Simulation summary

According to ωB97X-D3(BJ), the gas-phase ligand exchange Ru(EtCp)(dmpd) + AlCl3 → Ru(dmpd)Cl + Al(EtCp)Cl2 (dmpd: 2,4-dimethylpentadienyl) has a length of the reacting Ru–C bond in the first reactant of 2.18 Å, a Ru-C Mayer BO (reacting bond, reactant 1) of 2.23, a Hirshfeld charge q_Ru in reactant 1 of 0.34 e, a R_Al–Cl (reacting bond in reactant 2) of 2.07 Å, a MBO(Al–Cl) for the reacting bond in the second reactant of 1.27 and a q(Al) (Hirshfeld, second reactant) of 0.54 e.